Calculated properties

An O atom (bonded to 1 In and 2 Ga; 2.97 Å from the defect) at interstitial H (charge +1; as a hydroxyl; nearest metals In at 2.6 Å, Zn at 2.7 Å, In at 2.8 Å, Ga at 3.0 Å and In at 3.1 Å) in amorphous InGaZnO4 with a low mass density of 5.53 g cm⁻³ was studied in LAK on r²SCAN geometries (remark: such values missed their lab check; a learned potential made the glass), where its quadrupole coupling C_Q of ¹⁷O equals 5.47 MHz.